compound	case	functional	remark	result
amorphous InGaZnO4 (cooled at 270 K/ps)	Ga atom (bonded to 4 O at 1.80 to 1.91 Å) (the higher in coupling of 2 such), defect-free, quenched sample 1	LAK on r2SCAN geometries	such values missed their lab check; a learned potential made the glass	⁷¹Ga quadrupolar coupling constant C_Q 23.4 MHz
In-Ga-O in the amorphous phase (In:Ga at. ratio 1:1)	Ga atom (bonded to 4 O; 3.86 Å from the defect) at an O vacancy holding one H (charge -1; as H on metal; the missing O was bonded to 3 In and 1 Ga; nearest metals In at 2.0 Å, Ga at 2.1 Å, In at 2.2 Å, In at 2.4 Å and Ga at 3.2 Å)	HSE06 on r2SCAN geometries	such values missed their lab check; a learned potential made the glass; it may ionize in a larger cell; metals trap two of the electrons, and in HSE06 such forms are almost never as stable as charge +1	⁷¹Ga quadrupolar coupling constant C_Q 6.3 MHz
Ga-Zn-O in the amorphous phase (Ga:Zn at. ratio 1:1)	Ga atom (bonded to 4 O at 1.81 to 1.89 Å) (the lower in coupling of 2 such), defect-free, quenched sample 1	r2SCAN with semicore states	such values missed their lab check; a learned potential made the glass	⁷¹Ga quadrupolar coupling constant C_Q 13.5 MHz
amorphous In-Ga-Zn-O (In:Ga:Zn = 3:2:1)	Ga atom (bonded to 5 O at 1.80 to 2.06 Å), defect-free, quenched sample 2	LAK on r2SCAN geometries	such values missed their lab check; a learned potential made the glass	⁷¹Ga quadrupolar coupling constant C_Q -25.6 MHz
amorphous In-Ga-Zn-O (In:Ga:Zn = 1:2:1)	Ga atom (bonded to 5 O; 4.00 Å from the defect) at an O vacancy holding one H (charge -1; as H on metal; the missing O was bonded to 3 Ga; nearest metals Ga at 1.4 Å, Zn at 2.0 Å, Ga at 2.3 Å, Zn at 3.0 Å and Ga at 3.2 Å)	HSE06 on r2SCAN geometries	such values missed their lab check; a learned potential made the glass; metals trap two of the electrons, and in HSE06 such forms are almost never as stable as charge +1	⁷¹Ga quadrupolar coupling constant C_Q -27.6 MHz
amorphous In-Ga-Zn-O (In:Ga:Zn = 1:4:1)	Ga atom (bonded to 4 O; 2.46 Å from the defect) at interstitial H (charge -1; as a hydroxyl; nearest metals Ga at 2.4 Å, Ga at 2.4 Å, Ga at 2.5 Å, In at 2.7 Å and In at 2.9 Å)	HSE06 on r2SCAN geometries	such values missed their lab check; a learned potential made the glass; metals trap two of the electrons, and in HSE06 such forms are almost never as stable as charge +1; includes a lasting rearrangement of the glass; the sign means little, as η is near 1	⁷¹Ga quadrupolar coupling constant C_Q 15.2 MHz
amorphous In-Ga oxide (In:Ga = 2:1)	Ga atom (bonded to 4 O at 1.81 to 1.91 Å) (the lower in coupling of 2 such), defect-free, quenched sample 1	LAK on r2SCAN geometries	such values missed their lab check; a learned potential made the glass	⁷¹Ga quadrupolar coupling constant C_Q 19.3 MHz
amorphous In-Ga-Zn oxide (In:Ga:Zn = 2:1:2)	Ga atom (bonded to 5 O; to 6 O without the defect; 3.66 Å from the defect) at an O vacancy holding one H (charge +1; as H on metal; the missing O was bonded to 1 In and 2 Ga; nearest metals Ga at 2.1 Å, Ga at 2.4 Å, In at 2.7 Å, Zn at 3.2 Å and Zn at 3.2 Å)	HSE06 on r2SCAN geometries	such values missed their lab check; a learned potential made the glass	⁷¹Ga quadrupolar coupling constant C_Q -13.8 MHz
amorphous Ga2O3	Ga atom (bonded to 4 O; 3.80 Å from the defect) at an O vacancy holding one H (charge -1; as H on metal; the missing O was bonded to 4 Ga; nearest metals Ga at 1.9 Å, Ga at 2.1 Å, Ga at 2.2 Å, Ga at 2.3 Å and Ga at 3.2 Å)	HSE06 on r2SCAN geometries	such values missed their lab check; a learned potential made the glass; metals trap two of the electrons, and in HSE06 such forms are almost never as stable as charge +1	⁷¹Ga quadrupolar coupling constant C_Q -18.7 MHz
amorphous In-Ga-Zn oxide (In:Ga:Zn = 1:1:2)	Ga atom (bonded to 4 O; 3.60 Å from the defect) at interstitial H (charge +1; as a hydroxyl; nearest metals Ga at 2.3 Å, Zn at 2.4 Å, Ga at 2.7 Å, Zn at 2.9 Å and Ga at 3.6 Å)	HSE06 on r2SCAN geometries	such values missed their lab check; a learned potential made the glass	⁷¹Ga quadrupolar coupling constant C_Q -16.9 MHz
In-Ga-O in the amorphous phase (In:Ga at. ratio 3:1)	Ga atom (neighbours O at 1.87, 1.89 and 1.89 Å; H at 1.53 Å; nearest metal In at 3.00 Å; 1.53 Å from the defect) at interstitial H (charge -1; as H on metal; nearest metals Ga at 1.5 Å, In at 2.3 Å, In at 2.5 Å, In at 3.3 Å and Ga at 3.4 Å)	LAK on r2SCAN geometries	such values missed their lab check; a learned potential made the glass; usually not the lowest form at this charge; includes a lasting rearrangement of the glass	⁷¹Ga quadrupolar coupling constant C_Q -19.5 MHz; EFG tensor asymmetry 0.71
amorphous In-Ga-Zn-O (In:Ga:Zn = 2:3:1)	Ga atom (bonded to 4 O at 1.83 to 1.86 Å) (the lower in coupling of 2 such), defect-free, quenched sample 1	LAK on r2SCAN geometries	such values missed their lab check; a learned potential made the glass	⁷¹Ga quadrupolar coupling constant C_Q -17.1 MHz
amorphous In-Ga-Zn-O (In:Ga:Zn = 3:1:2)	Ga atom (bonded to 4 O; 2.68 Å from the defect) at an O vacancy holding two H (charge +2; as one H on metal and a hydroxyl; the missing O was bonded to 4 In; nearest metals In at 2.0 Å, In at 2.2 Å, In at 2.3 Å, In at 2.5 Å and Ga at 3.5 Å)	DFT (r2SCAN)	such values missed their lab check; a learned potential made the glass; includes a lasting rearrangement of the glass	⁷¹Ga quadrupolar coupling constant C_Q -14.6 MHz; EFG tensor asymmetry 0.50
amorphous In-Ga-Zn-O (In:Ga:Zn = 5:1:3)	Ga atom (bonded to 5 O at 1.88 to 2.01 Å), defect-free, quenched sample 3	r2SCAN with semicore states	such values missed their lab check; a learned potential made the glass	⁷¹Ga quadrupolar coupling constant C_Q -16.7 MHz
amorphous In-Ga-Zn-O (In:Ga:Zn = 2:1:1)	Ga atom (bonded to 4 O; 2.70 Å from the defect) at an O vacancy (charge +2; the missing O was bonded to 1 In and 2 Ga; nearest metals In at 2.0 Å, Ga at 2.6 Å, Ga at 2.7 Å, Zn at 3.1 Å and Zn at 3.3 Å)	LAK on r2SCAN geometries	such values missed their lab check; a learned potential made the glass	⁷¹Ga quadrupolar coupling constant C_Q 15.8 MHz
amorphous In-Ga-Zn oxide (In:Ga:Zn = 10:1:1)	Ga atom (bonded to 4 O; 3.01 Å from the defect) at interstitial H (charge +1; as a hydroxyl; nearest metals In at 2.6 Å, In at 2.7 Å, In at 2.8 Å, Ga at 3.0 Å and In at 3.2 Å)	HSE06 on r2SCAN geometries	such values missed their lab check; a learned potential made the glass	⁷¹Ga quadrupolar coupling constant C_Q 16.5 MHz
amorphous In-Ga-Zn-O (In:Ga:Zn = 2:2:1)	Ga atom (bonded to 4 O; to 5 O without the defect; 3.85 Å from the defect) at interstitial H (charge +1; as a hydroxyl; nearest metals Ga at 2.3 Å, Ga at 2.4 Å, Ga at 2.6 Å, Zn at 2.7 Å and In at 2.7 Å)	DFT (r2SCAN)	such values missed their lab check; a learned potential made the glass; the sign means little, as η is near 1	⁷¹Ga quadrupolar coupling constant C_Q 14.5 MHz; EFG tensor asymmetry 0.93
amorphous In-Ga-Zn-O (In:Ga:Zn = 5:1:6)	Ga atom (bonded to 4 O; 3.78 Å from the defect) at interstitial H (charge +1; as a hydroxyl; nearest metals Zn at 2.6 Å, Ga at 2.7 Å, Zn at 2.8 Å, Zn at 2.8 Å and In at 2.9 Å)	DFT (r2SCAN)	such values missed their lab check; a learned potential made the glass; the sign means little, as η is near 1	⁷¹Ga quadrupolar coupling constant C_Q 24.2 MHz; EFG tensor asymmetry 0.93
In-Ga-O in the amorphous phase (In:Ga at. ratio 1:5)	Ga atom (bonded to 4 O; 3.16 Å from the defect) at an O vacancy (charge +2; the missing O was bonded to 3 Ga; nearest metals Ga at 1.7 Å, Ga at 2.1 Å, Ga at 2.2 Å, Ga at 2.4 Å and Ga at 3.2 Å)	LAK on r2SCAN geometries	such values missed their lab check; a learned potential made the glass; the sign means little, as η is near 1	⁷¹Ga quadrupolar coupling constant C_Q 34.8 MHz
amorphous In-Ga oxide (In:Ga = 1:2)	Ga atom (bonded to 6 O at 1.87 to 2.13 Å), defect-free, quenched sample 2	HSE06 on r2SCAN geometries	such values missed their lab check; a learned potential made the glass	⁷¹Ga quadrupolar coupling constant C_Q -25.6 MHz
amorphous In-Ga-Zn oxide (In:Ga:Zn = 1:3:2)	Ga atom (neighbours O at 1.87, 1.89 and 1.90 Å; H at 1.56 Å; nearest metal Ga at 2.93 Å; 1.56 Å from the defect) at an O vacancy holding two H (charge +2; as one H on metal and a hydroxyl; the missing O was bonded to 1 In, 1 Ga and 2 Zn; nearest metals Ga at 1.7 Å, Zn at 2.1 Å, Zn at 2.3 Å, In at 2.8 Å and Ga at 3.5 Å)	LAK on r2SCAN geometries	such values missed their lab check; a learned potential made the glass	⁷¹Ga quadrupolar coupling constant C_Q 19.4 MHz; EFG tensor asymmetry 0.77
Ga-Zn-O in the amorphous phase (Ga:Zn at. ratio 5:1)	Ga atom (bonded to 5 O at 1.87 to 1.99 Å), defect-free, quenched sample 2	r2SCAN with semicore states	such values missed their lab check; a learned potential made the glass	⁷¹Ga quadrupolar coupling constant C_Q -14.1 MHz
amorphous In-Ga-Zn oxide (In:Ga:Zn = 4:2:3)	Ga atom (bonded to 4 O at 1.81 to 1.91 Å), defect-free, quenched sample 4	LAK on r2SCAN geometries	such values missed their lab check; a learned potential made the glass	⁷¹Ga quadrupolar coupling constant C_Q 17.8 MHz